Calculated properties

| Crystal | Functional | Band gap temperature coefficient near 300 K at fixed lattice (r2SCAN phonons) [meV/K] |
|---|---|---|
| lithium niobite (LiNbO2) | r²SCAN | -0.462 |